Au4K3Te4 [P-6m2], without spin polarization by r²SCAN+rVV10 → V/N 33.3 Å3/atom
Ga5Os3Y4 [P-1] by r2SCAN → V/N 18.3 Å3/atom
AsP2Th2 [P4/nmm] by r2SCAN → V/N 24.4 Å3/atom
K2Na2O5Te [C2] by r²SCAN+rVV10 → V/N 15.7 Å3/atom
BaCdSb2 [I4/mmm] by r²SCAN+rVV10 → V/N 31.8 Å3/atom
MgOsSnTi [F-43m] by r2SCAN → V/N 16.5 Å3/atom
NbCl2F2 [Immm] by r²SCAN+rVV10 → V/N 18.9 Å3/atom
Zn(OH)2·H2O [Pc] by r²SCAN+rVV10 → V/N 7.6 Å3/atom